## NaTcSiO6 (F-43m)
r2SCAN, of the electrons alone, at long wavelengths results
refractive index: 3.021
birefringence: 0.000

## NaAlSi2S6 (P32)
r2SCAN results
net moment: 0.00 μB per atom